Calculated properties

## orthorhombic MgHfTiAg in Cmm2, No. 35
DFT-PBEsol results
density of states within about 0.4 eV of the Fermi energy: 0.691 states/eV per atom
Voigt–Reuss–Hill shear modulus: 45.71 GPa
polycrystalline Young's modulus (Hill): 117.0 GPa
Hill-averaged Poisson ratio: 0.279
polycrystalline P-wave velocity: 4.348 km s⁻¹
shear sound speed (polycrystalline): 2.406 km s⁻¹

## cubic Nb4Mn4Ru4AlGa3 in P-43m, No. 215
DFT (r2SCAN) results
density of states within about 0.4 eV of the Fermi energy: 0.662 states/eV per atom
spin polarization around the Fermi energy: -90.43 %
largest local magnetic moment (spin contribution): 1.284 μ_B

## monoclinic Ni6AlCu in C2/m, No. 12
DFT-PBEsol results
remark: doubtful: it relaxed to a cell whose proportions differ from the given one's by over 8%
density of states within about 0.4 eV of the Fermi energy: 1.240 states/eV per atom
spin polarization around the Fermi energy: -31.87 %
largest local magnetic moment (spin contribution): 0.367 μ_B

## rhombohedral Ta3Mo5 in R3m, No. 160, neutral Ta monovacancy (VTa) (next to 4 Mo and 4 Ta), 32-atom cell
hybrid DFT (HSE06) results
density of states within about 0.4 eV of the Fermi energy: 0.569 states/eV per atom

## tetragonal CaScSe2 in P4/mmm, No. 123
DFT (r2SCAN) results
density of states within about 0.4 eV of the Fermi energy: 0.450 states/eV per atom

## cubic V6CoRh in Pm-3, No. 200
BLYP results
density of states within about 0.4 eV of the Fermi energy: 1.081 states/eV per atom

## In2Ag4BiSb in Amm2
DFT-PBEsol results
density of states within about 0.4 eV of the Fermi energy: 0.347 states/eV per atom

## rhombohedral silver indium diselenide (AgInSe2) in R-3m, No. 166, P substituting for In (PIn), 1 in 7
DFT-PBEsol results
remark: doubtful: this method may have relaxed the cell to another structure than the given one
density of states within about 0.4 eV of the Fermi energy: 0.281 states/eV per atom

## Mo5Pt4 in I4/mmm, neutral Mo vacancy (next to 6 Mo and 6 Pt), 27-atom cell
hybrid DFT (HSE06) results
density of states within about 0.4 eV of the Fermi energy: 0.668 states/eV per atom

## tetragonal LaZn2GaGe in P4/nmm, No. 129, neutral Ge monovacancy (VGe), 40-atom cell
optB86b-vdW results
density of states within about 0.4 eV of the Fermi energy: 0.293 states/eV per atom

## tetragonal Hf2ZrPd9 in P4/mmm, No. 123
r2SCAN+SOC results
remark: doubtful: the average over energy may be far from the value at the Fermi level itself, and can even change the other way
density of states within about 0.4 eV of the Fermi energy: 0.528 states/eV per atom

## luzonite (Cu3AsS4), Br substituting for S (BrS), 1 in 16
hybrid DFT (HSE06) results
density of states within about 0.4 eV of the Fermi energy: 0.124 states/eV per atom

## tetragonal Mg2WRh3 in P4/mmm, No. 123
hybrid DFT (HSE06) results
density of states within about 0.4 eV of the Fermi energy: 0.447 states/eV per atom

## Ru2Si in Pnma, Pd substituting for Ru (site 2 of 2), 1 in 16
DFT (r2SCAN) results
density of states within about 0.4 eV of the Fermi energy: 0.716 states/eV per atom

## orthorhombic ZrTiTa2Si8 in Amm2, No. 38, neutral Zr antisite on the Ta site (ZrTa), 36-atom cell
r2SCAN+SOC results
density of states within about 0.4 eV of the Fermi energy: 0.370 states/eV per atom

## Pt5Al3 in Pbam, As substituting for Al (next to 2 Al and 10 Pt), 1 in 12
MS1 results
density of states within about 0.4 eV of the Fermi energy: 0.327 states/eV per atom

## rhombohedral Sc2Ru3Ni in R-3m, No. 166, neutral Ni antisite on the Ru site (NiRu), 24-atom cell
hybrid DFT (HSE06) results
density of states within about 0.4 eV of the Fermi energy: 0.507 states/eV per atom

## monoclinic Sc6GeSe2S3 in C2/m, No. 12
r2SCAN+rVV10 results
density of states within about 0.4 eV of the Fermi energy: 0.444 states/eV per atom

## monoclinic Hf4Co2Ni2Si5Ge3 in Cm, No. 8
DFT (r2SCAN) results
density of states within about 0.4 eV of the Fermi energy: 0.354 states/eV per atom
enthalpy of mixing ΔH_mix from the Pm end members Hf2CoNiSi4 and Hf2CoNiGe4: 11.13 meV atom⁻¹

## trigonal HgGeTe in P3m1, No. 156, neutral Hg monovacancy (VHg), 27-atom cell
DFT-PBEsol results
density of states within about 0.4 eV of the Fermi energy: 0.250 states/eV per atom

## Cs2ZnF5 in P4/mmm, neutral F vacancy (6-fold site), 32-atom cell
TASK results
density of states within about 0.4 eV of the Fermi energy: 0.462 states/eV per atom

## trigonal Pd3Ni3GeSi2 in P31m, No. 157, Sb substituting for Si (SbSi), 1 in 6
vdW-DF results
density of states within about 0.4 eV of the Fermi energy: 0.254 states/eV per atom

## LaIr4Se8 in R-3m, Br substituting for Se (site 1 of 2), 1 in 16
DFT (r2SCAN) results
density of states within about 0.4 eV of the Fermi energy: 0.272 states/eV per atom

## Nb24Te7Br in R3, close pair
DFT (r2SCAN) results
density of states within about 0.4 eV of the Fermi energy: 0.531 states/eV per atom